Simulation summary

Formula; Space group; Case; Method; Remark; K0 [GPa]
trigonal NaLi2LuP2; P-3m1, trigonal; -; MACE-MPA-0 (machine-learned potential); -; 55
tetragonal W2CoAg4Cu; P4/mmm, tetragonal; -; SevenNet-0 (machine-learned potential); -; 141
cubic BeCd3S4; P-43m, cubic; -; DFT-PBEsol; -; 69
BeAg2HfS4; I-42m; -; DFT-r2SCAN; -; 69
triclinic C24H15F6O8SbS8; P-1, triclinic; -; SevenNet-l3i5+D3(BJ) (machine-learned potential); -; 12
ZrTiGe2Se2; P4mm; on the lattice of ZrTiSi2Se2; DFT-PBEsol; -; 142
hexagonal SrLiP; P6_3/mmc, hexagonal; at the lattice parameters of SrLiAs; DFT-PBEsol; -; 35
rhombohedral CsLiInBi; R3m, rhombohedral; -; DFT-r2SCAN; -; 17
CsGeSbI6; P312; -; DFT-HSE06; -; 9
hexagonal TaAu3; P-6m2, hexagonal; -; DFT-PBEsol; -; 181
monoclinic TiNi5; C2/m, monoclinic; -; PET-OMat-S (machine-learned potential); -; 191
orthorhombic YAl; Cmcm, orthorhombic; -; DFT-HSE06; doubtful: it relaxed to a cell whose proportions differ from the given one's by over 8%; 38
hexagonal YNi3B2; P6/mmm, hexagonal; at the lattice parameters of YRh3B2; DFT-r2SCAN; -; 83
L12 TiNi3; Pm-3m, cubic; -; PET-OMat-S (machine-learned potential); -; 194
CaLa2MnO6; R-3; -; MACE-MPA-0 (machine-learned potential); -; 125
tetragonal ordered CsCaP0.5As0.5; P4mm, tetragonal; at the lattice parameters of Cs2Sr2PAs; DFT-HSE06; -; 13
tetragonal Ag4Cu3Al; I4/mmm, tetragonal; -; EAM (force field); -; 118
tetragonal CeRuAsO; P4/nmm, tetragonal; -; DFT-PBEsol; -; 120
rhombohedral Au2WSe; R-3m, rhombohedral; -; DFT-PBEsol; -; 136
NaCdI3; R-3; -; DFT-PBEsol; -; 19
triclinic C24H15NF6O8S8; P-1, triclinic; -; r2SCAN+D3(BJ); doubtful: the cell isn't fully relaxed; 27
rhombohedral InCoS2; R-3m, rhombohedral; -; DFT (LDA); -; 79
FePdSe4; R-3; -; PET-OMat-S (machine-learned potential); -; 97
monoclinic C3Br3N3; C2/c, monoclinic; -; rVV10; -; 17